DFT results

At the DFT-HSE06 level, a C substitutional on N complexed with antisite B on the N sublattice in hexagonal BN (at the measured lattice, charge 0, spin 1/2, about C1 symmetry, nucleus: N with 3 B at 1.47 to 1.48 Å, 2.76 Å from the atom with the most spin) shows a principal ¹⁴N hyperfine value (smallest in size) of 0.97 MHz, a principal ¹⁴N hyperfine value (middle in size) of 1.07 MHz, a principal ¹⁴N hyperfine value (largest in size) of 4.33 MHz and a core-polarization part of the isotropic ¹⁴N hyperfine coupling of -0.86 MHz.